First-principles data

compound & symmetry & functional & remark & formation energy per atom [eV per atom] \\
\hline
Zn$_{3}$Se$_{2}$Te & Imm2 & HSE06 & - & -0.77 \\
Nb$_{5}$Cr intermetallic & Cmmm & RPA@r2SCAN & - & 0.05 \\
platinum(II) sulfate (PtSO$_{4}$) & I-4 & WC & doubtful: it includes the strain energy of another functional's geometry & -0.82 \\
CdMg$_{3}$ZnSTe$_{4}$ & Cm & MACE-MPA-0 (machine-learned potential) & - & -0.79 \\
Mg3HgSe4 & R-3m & BEEF-vdW & - & -0.88 \\
CdInGaSe2Te2 & C2 & PBEsol & - & -0.43 \\
lithium barium magnesium silicide (Li$_{2}$BaMg$_{2}$Si$_{2}$) & R-3m & SOGGA & - & -0.32 \\
LaZn$_{2}$Al$_{2}$ intermetallic & I4/mmm & PBEsol & - & -0.46 \\
NbWPt$_{2}$ intermetallic & Pmmm & SCAN & doubtful: it includes the strain energy of another functional's geometry & -0.57 \\
GePbSi$_{2}$C$_{3}$Sn & Cm & PET-MAD-S 1.6 (machine-learned potential) & - & 0.63 \\
VNi$_{2}$Zn intermetallic & P4/mmm & HSE06 & - & -0.17 \\
cesium potassium chloride (Cs$_{2}$KCl$_{3}$) & P-3m1 & PBEsol & - & -1.99 \\